Calculated properties

Y2ZrO5 (P21/c) by DD-r²SCANH with spin-orbit coupling -> lowest direct band-to-band transition energy minus band gap in DD-r2SCANH 0.00 eV